Simulation summary

Zn2SnO4 (P4122) with 12.5% of the Sn sites occupied by Mo (1.5×10²¹ cm⁻³), periodic neutral impurities, r2SCAN lattice of the undoped host, spin-orbit coupling neglected / DFT-r2SCAN (remark: not checked against measurements) / mean energy of the minority-spin Mo d level in the conduction band (above the valence band edge): 4.00 eV / bottom of the minority-spin Mo d level in the conduction band (above the valence band edge): 3.45 eV / top of the minority-spin Mo d level in the conduction band (above the valence band edge): 4.61 eV / filling of the minority-spin Mo d level in the conduction band: 0.0 % / share on Mo of the minority-spin Mo d level in the conduction band: 68 %
Zn2SnO4 (P4122) with 6.25% of the Zn sites occupied by Mo (1.5×10²¹ cm⁻³), periodic supercell, dopant charge state q = 0, site next to 6 O, undoped r2SCAN cell parameters, SOC not included / LAK on r2SCAN geometries (remark: not checked against measurements) / mean energy of the minority-spin Mo d level in the conduction band (above the valence band edge): 5.02 eV / bottom of the minority-spin Mo d level in the conduction band (above the valence band edge): 4.51 eV / top of the minority-spin Mo d level in the conduction band (above the valence band edge): 5.36 eV / filling of the minority-spin Mo d level in the conduction band: 0.0 % / share on Mo of the minority-spin Mo d level in the conduction band: 66 %
Zn2SnO4 (P4122) with Mo on 12.5% of the Zn sites (3.1×10²¹ cm⁻³), periodic array of neutral dopants, site beside 6 O, at the undoped r2SCAN lattice, no spin-orbit coupling / LAK on r2SCAN geometries (remark: not checked against measurements; the valence band edge is ill-defined) / mean energy of the minority-spin Mo d level in the conduction band (above the valence band edge): 4.94 eV / bottom of the minority-spin Mo d level in the conduction band (above the valence band edge): 4.44 eV / top of the minority-spin Mo d level in the conduction band (above the valence band edge): 5.48 eV / filling of the minority-spin Mo d level in the conduction band: 0.0 % / share on Mo of the minority-spin Mo d level in the conduction band: 71 %